Formula, Space group, Method, Remark, Formation energy [eV per atom], experimental value
Co3NiAg2Al6, "I4mm, #107", PBEsol, -, -0.44, -
VMo3B4, "Pm, #6", r2SCAN, -, -0.60, -
SrLa5Ag6, "Cmmm, #65", HSE06, doubtful: it includes the strain energy of another functional's geometry, -0.26, -
Hf2S3Te, C2/m, r2SCAN, doubtful: it includes the strain energy of another functional's geometry, -1.61, -
Hg6ZnCd5Se4Te8, "Fmm2, #42", PBEsol, -, -0.30, -
SnGe5, P21/m, MS0, doubtful: it includes the strain energy of another functional's geometry, 0.04, -
CdPb3S4, "Pm-3m, #221", LDA, -, -0.63, -
Ag2CdGeTe2S2, "C2, #5", PBEsol, -, -0.20, -
Zn2SnO4, "Cmmm, #65", PBEsol, -, -1.57, -
CoSi, C2/m, LDA, doubtful: it includes the strain energy of another functional's geometry, -0.61, CoSi (P213): formation enthalpy = -100 kJ/mol (298 K)
MgCoAs, "Pnma, #62", LDA, doubtful: it includes the strain energy of another functional's geometry, -0.43, -
IrSnS4, "C2/m, #12", r2SCAN+D3(BJ), -, -0.51, -